DFT results

LaNiSn [Pnma, #62], single aluminum impurity atom by r²SCAN (remark: it replaces Sn; with a chemical potential of -0.92 eV for the replaced atom) -> heat of solution from its element -0.31 eV
ZnRhF₅ [C2/c, #15], aluminum substituting for zinc (Al_Zn) by HSE (remark: further charges may be stable) -> transition level above valence band (+1/0) 2.43 eV, transition level below conduction band (+1/0) 0.80 eV
MnP-type cobalt monophosphide by r²SCAN -> formation energy -0.51 eV per atom [lab value: formation enthalpy = -125.6 kJ/mol (298 K, relative to white phosphorus)]
CaMgGe₂O₆ [C2/c, #15], germanium monovacancy (V_Ge) by r²SCAN with HSE06 band edges -> emission width at 300 K (hole capture at charge -1) 0.74 eV
P2O3 [P21] by r²SCAN+rVV10 -> energy above hull 165 meV/atom, cohesive energy 4.78 eV/atom, density 2.61 g/cm³ [lab value: P4O6 (P21/m): cohesive energy = 4393.7 kJ/mol (enthalpy of atomisation at 298.15 K), density = 2130 kg/m³ (298 K)]
tetragonal barium titanate [P4mm, #99], iron substituting for barium (Fe_Ba) by HSE (remark: By its imaginary polar vibration the perfect crystal would distort at 0 K, and these numbers are for the undistorted form) -> transition level above valence band (+2/+1) 0.61 eV, transition level below conduction band (+2/+1) 2.74 eV, transition level above valence band (+1/0) 1.75 eV, transition level below conduction band (+1/0) 1.60 eV
PtCuIn4 [P4/mmm], (001) surface, ending in half a plane of Cu over 2 In by r²SCAN -> tensile surface stress averaged over directions -0.2 N/m
hafnium silicate, fluorine hopping between interstitial positions, zircon-type, charge state -1 by CCSD(T) embedded in RPA+ (remark: In this method r2SCAN's two structures are level within 0.03 eV, so they probably aren't its own minimum and saddle, and its own barrier may be higher; this method missed its lab check) -> migration barrier (along [0 0 1]) 0.06 eV